Computed values

orthorhombic Ag7Cd (space group Cmmm) by GFN1-xTB (tight binding) → V/N 18.8 Å³/atom
rhombohedral In2NAs (space group R3m) by WC → near-Fermi-level density of states (DOS, window half-width ≈ 0.2 eV) 0.189 states/eV per atom, mean magnitude of the group velocity on the Fermi surface 3.789 10⁵ m/s
trigonal ordered In0.5Al0.5N (space group P3m1), [0001] axis strained uniaxially by +1.5% by DFT-PBEsol (remark: doubtful) → static εr 11.3
MnCoPtNi5 (space group Immm) by AM05 → magnetic moment 1.07 μB per atom
orthorhombic ordered SrZr0.25Ti0.75O3 (space group Pmmm), 2 GPa by DFT-r2SCAN → average electron effective mass 0.66 m0
TaWMo2 (space group P2/m) by PET-MAD-S 1.6 (machine-learned potential) → bulk modulus 196 GPa
monoclinic GeSn2N4 (space group P21/m) by AM05 (remark: doubtful) → harmonic mean of the directional hole effective masses 4.261 m0
rhombohedral ordered Mg0.2Cd0.4Zn0.4S (space group R3m), 2 GPa by DFT-PBE → harmonic mean of the directional hole effective masses 0.473 m0